DFT results

When HCOOH adsorbed on Ru(10-15) precovered with 1.8 (EtCp) per nm² (1.69 nm² cell) is calculated with r2SCAN+rVV10//rev-vdW-DF2 (remark: the same calculation in rev-vdW-DF2 missed its lab check on clean surfaces; an adsorbed state may be short-lived), the surface binding energy of the adsorbate, E_b (negative if bound) is -1.55 eV.
When Si2H6 adsorbate on Si(111) with a complete Si–CH3 termination layer (coverage 0.87 × 10¹⁴ cm⁻², molecular state) is calculated with HSE06-D3//r2SCAN+rVV10 (remark: not checked against measurements), the adsorption energy, negative when adsorption is favourable is -0.29 eV.
We ran rev-vdW-DF2//r2SCAN+rVV10 on hexafluoroacetylacetone (enol) adsorbed on hydroxylated rutile SnO2(110), with 4.7 terminal OH and 4.7 bridging OH per nm² (coverage 0.78 × 10¹⁴ cm⁻², molecular state) (remark: not checked against measurements; depends on the slab's thickness) and found that its adsorption energy, negative when adsorption is favourable is -0.65 eV.
We ran rev-vdW-DF2 on CO-precovered Mo(321) (7.2 CO per nm²) with adsorbed MoO2Cl2 (surface cell area 1.11 nm²) (remark: this method missed its lab check on clean surfaces; the layer rearranges into a higher form than its reference, and a lower one may exist; it may split as it lands) and found that its surface binding energy of the adsorbate, E_b (negative if bound) is -4.43 eV.